When B on Si's site next to P on Si's site in 4H-SiC [P63mc] (4H polytype, charge 0, Cs symmetry, atom: the defect's P, with 4 C as neighbours) is calculated with DFT (r2SCAN) (remark: the defect has a further local mode, which wasn't calculated), the highest single-atom vibrational wavenumber with all other atoms frozen is 518 cm⁻¹, the second-highest vibrational wavenumber from the single-atom partial Hessian (all other atoms frozen) is 515 cm⁻¹ and the Einstein-oscillator wavenumber ν̃_E for one atom vibrating along its axis of smallest force constant in an otherwise rigid lattice is 493 cm⁻¹. We ran DFT (r2SCAN) on interstitial H next to interstitial H in HfZrO4 [Pc] (polar orthorhombic phase, Hf and Zr in alternate (001) planes, charge -2, C1 symmetry, atom: the defect's H with the shorter distance to its nearest Zr, with 2 Zr, 4 O, 1 Hf and 1 H as neighbours) and found that its highest single-atom vibrational wavenumber with all other atoms frozen is 1657 cm⁻¹, its second-highest vibrational wavenumber from the single-atom partial Hessian (all other atoms frozen) is 1251 cm⁻¹ and its Einstein-oscillator wavenumber ν̃_E for one atom vibrating along its axis of smallest force constant in an otherwise rigid lattice is 912 cm⁻¹.